DFT results

anatase TiO2 with 2 Y for Ti and 1 Mo for Ti in 16 formula units, lowest arrangement found, stress-free, space group P1; r²SCAN+rVV10 (remark: not checked against measurements); shortest lattice constant: 3.781 Å; middle lattice constant: 3.837 Å; longest lattice constant: 10.020 Å; volume per formula unit: 36.35 Å³; largest displacement from an ideal site: 0.70 Å
magnesium- and antimony-doped TiO2 anatase (4 Mg and 8 Sb in place of titanium in 12 formula units), lowest-energy config. found, stress = 0, SG Cm; r²SCAN+rVV10 (remark: not checked against measurements); shortest lattice constant: 3.920 Å; middle lattice constant: 3.921 Å; longest lattice constant: 9.769 Å; volume per formula unit: 37.54 Å³; largest displacement from an ideal site: 0.14 Å